DFT results

At the DFT-r2SCAN level, VBeCsS$_{3}$ (P2$_{1}$/m, #11) shows a crystallographic density D$_{x}$ of 3.47 g/cm^3, a formation energy ΔE$_{cp}$ relative to the most competing phases of 81 meV/atom and a cohesive energy E$_{c}$ of 4.26 eV atom⁻¹.

At the DFT-r2SCAN level, the (10$\bar{1}$0) lanthanum sesquioxide surface (R$\bar{3}$c, #167) shows a surface energy γ of 1.0 J/m².